{"compound": "NH3(a) → NH2(a) + H(a) on the Mo(321) surface with a preadsorbed carbon density of 9.0 atoms/nm²", "system": "surface cell area 1.11 nm²", "method": "r²SCAN+rVV10//rev-vdW-DF2", "remark": "the same calculation in rev-vdW-DF2 missed its lab check on clean surfaces' barriers; the surface itself rearranges; the layer rearranges into a higher form than its reference, and a lower one may exist; the search may have missed a lower arrangement of the layer; may include a further rebuilding of the surface", "reverse activation barrier from the separately adsorbed products [eV]": 1.69}